Task: estimate the RPBE result for an isolated Ru adatom on Co(0001) whose top layer contains W at a fraction of 1/4 (remark: functionals disagree on its spin; the added element's arrangement is assumed).
Answer: shortest interatomic distance to Co at the top of the lowest hopping barrier 2.31 Å, h_TS of the easiest hop (zero at the clean surface's outermost atom) 1.81 Å, net atomic charge from Bader analysis at the saddle of the easiest hop -0.13 e and magnitude of the adatom's Hirshfeld magnetic moment (spin only) at the easiest hop's transition state 1.88 Bohr magnetons

Task: estimate the r2SCAN+rVV10 result for the reaction O-H* + HfCl4 → O-HfCl3* + HCl (first ligand exchange) on hydroxylated wurtzite ZnO(0001) surface with a bridging OH density of 5.6 nm⁻² (lateral cell area of 1.08 nm²) (remark: not checked against measurements; the polar slab has an unscreened field).
Answer: reaction energy from separated reactants to separated products -2.03 eV and reaction energy from separated reactants to separated products, best site found -2.39 eV

Task: estimate the r2SCAN+SOC + Boltzmann transport with a constant mean free path result for Pt5ZnAs (space group P4/mmm) (r2SCAN structure) (remark: the same calculation in r2SCAN missed its lab check).
Answer: ordinary Hall coefficient for B ∥ a and ω_cτ ≪ 1 at 295 K (R_H < 0 for electrons) 7.95 ×10⁻¹⁰ m³/C, ordinary Hall resistivity per unit field ρ_H/B at 295 K for weak B along c (negative for electron-like conduction) 2.71 ×10⁻¹⁰ m³/C and orientationally averaged weak-field ordinary Hall coefficient at 295 K 6.20 ×10⁻¹⁰ m³/C

Task: estimate the r2SCAN-D4//ωB97X-D3(BJ) result for the gas-phase dissociation SnMe3(CH2Ph) → SnMe2(CH2Ph) + CH3 (remark: not checked against measurements).
Answer: dissociation energy at 0 K 2.62 eV